Calculated properties

reaction AlH2(iPr-amd)* → AlH(iPr-amd)* + H* on Cu(111), iPr-amd: N,N'-diisopropylacetamidinate / harmonic transition-state theory on optB88-vdW//rev-vdW-DF2 (remark: the same calculation in rev-vdW-DF2 missed its lab check on barriers) / log10 of the forward rate coefficient in s⁻¹ at 200 °C 13.0 / log10 of the forward rate coefficient in s⁻¹ at 300 °C 13.0 / log10 of the forward rate coefficient in s⁻¹ at 400 °C 13.1 / log10 kb (s⁻¹ per site, unit coverages) at 300 °C 10.6 / common logarithm of the reaction probability per molecule striking the surface from the gas at 300 °C 0.0